First-principles data

SnGeS4 (space group P2/m, monoclinic) / optB88-vdW / electron effective mass 0.50 electron masses
SiGe2N4 (space group P2_1/m, monoclinic) / PBEsol / electron effective mass 0.34 electron masses
Re2AuAgO8 (space group I-4, tetragonal) / LAK / electron effective mass 0.99 electron masses
Ga2AlInSc4N8 (space group P2/m, monoclinic) / PBEsol / electron effective mass 0.38 electron masses
CdMgSe2 (space group P3m1, trigonal) / PBE / electron effective mass 0.13 electron masses
W2SSe3 (space group C2/m, monoclinic) / rev-vdW-DF2 (remark: doubtful) / electron effective mass 0.50 electron masses
Zn5S2Se2Te (space group Imm2, orthorhombic) / PBEsol / electron effective mass 0.11 electron masses
Zn6SSe5 (space group Cm, monoclinic) / PBE / electron effective mass 0.10 electron masses
Al3In2As5 (space group Imm2, orthorhombic) / PBE+D3 / electron effective mass 0.07 electron masses
SnPtS2Se2 (space group P2/m), sheet, 1 layer / r2SCAN+rVV10 / electron effective mass 0.45 electron masses
CsRbMg2Br3I3 (space group P-6m2) / PBEsol / electron effective mass 0.29 electron masses
MoWS2Se2 (space group Cm, monoclinic) / PBE+D3(BJ) (remark: doubtful) / electron effective mass 0.60 electron masses
In2SeS (space group R3m), sheet, 2 layers / r2SCAN+D4 / electron effective mass 0.21 electron masses
MoW2Te4Se2, sheet / WC / electron effective mass 0.42 electron masses
WS2 (space group P6_3/mmc, hexagonal) / LDA / electron effective mass 0.48 electron masses
rhombohedral MoS2 / PBE+D3(BJ) / electron effective mass 0.62 electron masses; vs experiment: MoS2 (P63/mmc): electron mass = 0.85 m_e (approximate, electron-doped surface layer, density of order 1e13 cm-2, ARPES)